Calculated properties

We ran r²SCAN+rVV10 on the reaction C=C + H2O → C(OH)-CH of one molecule with one C=C bond in a-C:H with 36 at.% H (modeled as C96H54) (at one 1.34 Å bond picked for a low transition state, with the attacked C bonded to 3 C, and the double bond's other C to 1 H and 2 C at angles of 116° and 128° to the bond, with the molecule beside it, before it reacts) (remark: the glass is a bond-switching model) and found that its Bader charge of the attacked C is 0.04 e, its Bader charge of the double bond's other C is -0.18 e, its Bader charge of the molecule's O is -1.26 e and its Bader charge of the transferred H is 0.61 e.